monoclinic ZrO2(-111), hydroxylated (4.5 bridging OH per nm²), reaction O-H* + Ru(PhEt)(Et-chd) → O-Ru(Et-chd)(PhEt·H)* (Ru(PhEt)(Et-chd) = (1-ethyl-1,4-cyclohexadiene)(ethylbenzene)ruthenium), A = 1.33 nm² per cell
functional: optB88-vdW//r2SCAN+rVV10
remark: r2SCAN+rVV10 missed its lab check on barriers; a higher saddle may lie on the way; a lower path may exist
reaction barrier from the adsorbed state: 2.09 eV
saddle-point energy relative to the isolated reactants: 0.90 eV

zinc-blende gallium arsenide (No. 216), As vacancy complexed with a B substitutional on Ga (V_As–B_Ga), lowest-energy configuration for each charge state
functional: HSE06
relaxation volume for q = +1, EF at the VBM: -23.6 Å³
V_rel (q = +1, EF = CBM): -4.9 Å³
minimum dE_f/dε over defect orientations for biaxial tensile strain in the (001) plane, q = +1, EF at the VBM: 94 meV/%
biaxial strain coefficient of the defect formation energy ((001) plane, tensile positive), highest value over all orientations, charge state +1, Fermi energy at the valence-band edge: 178 meV/%
strain sensitivity of the defect formation energy under [110] uniaxial tensile stress, signed minimum over orientations (q = +1, Fermi level at VBM): 4 meV/%
max. dE_f/dε over orientations (uniaxial stress ∥ [110], tensile ε > 0, q = +1, EF = E_VBM): 171 meV/%